Simulation summary

Within DFT-r2SCAN, the AgSbTe(100) surface [Pnma, #62] is found to have a surface formation energy of 0.21 J m-2. the F₅InMg(110) surface [C2/c, #15] was studied in DFT-r2SCAN (remark: perhaps lowered by a distortion), where its surface formation energy equals 0.30 J m-2.